First-principles data

amorphous In-Ga-O with In:Ga = 2:1, O atom (neighbours Ga at 1.84 Å (which has 4 O), In at 2.19 Å (5 O), In at 2.44 Å (5 O), In at 2.44 Å (6 O); 2.33 Å from the defect) at an O vacancy (charge 0; the missing O was bonded to 2 In and 2 Ga; nearest metals Ga at 1.6 Å, In at 2.1 Å, Ga at 2.2 Å, In at 2.4 Å and Ga at 3.4 Å); LAK on r2SCAN geometries (remark: such values missed their lab check; a learned potential made the glass; the structure isn't a minimum in HSE06; the sign means little, as η is near 1); quadrupole coupling C_Q of ¹⁷O: -2.58 MHz; field-gradient asymmetry η: 0.98